P at the Σ3 (112)[1-10] symmetric tilt grain boundary in fcc Ir, one solute atom per 0.72 nm²; DFT-r2SCAN (remark: not checked against measurements); solute energy at the fracture surface, left in place after cleavage, relative to substitutional solution in bulk Ir (negative = segregates) -3.95 eV